1. HgMnCu4Ge2Te8 (space group Amm2, No. 38): r2SCAN magnetic moment 0.31 μB/atom
2. SnNiPdZr (110) surface (space group F-43m, No. 216), 9.1 Å thick layer: LDA work function Φ 4.29 eV